First-principles data

Formula	Symmetry	System	Method	Remark	Formation energy per atom [eV per atom]	experiment
NiIrO4	Cmmm	-	PBE+U	-	-1.19	-
Sn2Mn	Fddd	-	PBE	not the ground state	0.02	Sn2Mn (tetragonal, I4/mcm): formation enthalpy = -27.4 kJ/mol, or -0.0947 eV/atom (298 K)
Co6MoTa	P4/mmm	-	LDA	doubtful	-0.24	-
CoAl	P63/mmc	spins ferromagnetic	PBE	doubtful: it includes the strain energy of another functional's geometry	-0.26	CoAl (CsCl type, Pm-3m): formation enthalpy = -26.4 kcal/mol
CdScGe	P63mc	-	PET-OMAD-S (machine-learned potential)	-	-0.38	-
ScYO3	P3m1	-	MACE-MPA-0 (machine-learned potential)	-	-3.59	-
TiGeC2	P63mc	-	PET-OMat-S (machine-learned potential)	-	0.20	-
Sn2In5Ag3Au2	Cm	-	PBEsol	-	-0.01	-